Computed values

GaN(10-10), with one F on each top Ga and one H on each top N, etch step *Ga + *NH2 + HF(g) → *Ga-F + NH3(g) (HF turning NH2 into NH3; once the site has reacted with 1 HF), 0.99 nm² cell by r²SCAN+rVV10 (remark: not checked against measurements; a better way to the gas may need less; includes a rearrangement after desorption) → desorption energy of the gas-phase product 0.72 eV
Si(100)-(2×1), with one H on each dimer atom, reaction Si-H* + Co(iPr-amd)2 → Si-Co(iPr-amd)* + HiPr-amd (ligand exchange on a hydrogen-ended surface; iPr-amd = N,N'-diisopropylacetamidinato), 1.18 nm² cell by RPBE//r²SCAN+rVV10 (remark: not checked against measurements) → product desorption energy -0.90 eV
SiO2(101) surface in the α-cristobalite phase with a silanol number of 4.9 OH/nm² (single silanols), etch step (*CH2)2(*O)SiF + HF(g) + NH3(g) → (*CH2)2SiF2 + *OH + NH3(g) (HF breaking the Si-O back bond, with NH3 as the proton's relay; CH2 in place of two of the site's O neighbours), supercell cross-section 1.63 nm² by rev-vdW-DF2//r²SCAN+rVV10 (remark: not checked against measurements; a better way to the gas may need less) → desorption energy of the gas-phase product 0.50 eV